Calculated properties

Within PET-OMat-S (machine-learned potential), the (010) surface of LiCNS in Pnma (7.3 Å film) is found to have a surface energy σ of 0.06 J/m^2.